Calculated properties

formula	symmetry	system	method	remark	theoretical bandgap energy [eV]	experimental value
LaCrO3	R-3c	+1.5% biaxial strain in the (10-10) plane	PBEsol	-	1.31	unstrained LaCrO3 (orthorhombic, Pnma): optical gap = 3.4 eV (optical measurement)
ordered Sc3Cu2Al0.5In0.5	Pmmm, #47	-	GAM	-	0.00	-
ordered Zr0.5Ti0.5SiSe	P4mm, #99	-	HSE06	-	0.00	-
Cs4CdIn2Cl12	R-3m	-	MS0	-	2.44	-
ordered MgTe0.2Se0.8	Immm, #71	+2% biaxial strain in the (100) plane, other dimensions held	PBEsol	-	0.72	-
IrGa4Al	I4/mcm	-1.2% biaxial strain in the (001) plane	HSE06	-	0.00	-
TiCu3Al8	C222, #21	-	PBEsol	-	0.00	-
Cd2ZnWO6	P2_1/c, #14	+1.5% shear strain between [001] and [010]	HSE06	-	3.96	-
Zr4N3O	Cmmm, #65	-	SOGGA	-	0.00	-
Mn4Fe2PbSi	P-4m2, #115	-	PBEsol+DMFT	-	0.00	-
ZrPt4S7Se3	P3m1, #156	-0.8% biaxial strain in the (0001) plane	MS-B86bl	doubtful: the gap is so narrow that the bands may be crossed or inverted	0.05	-
FeZn2	I4/mmm, #139	spins up-up-down	LDA	-	0.00	-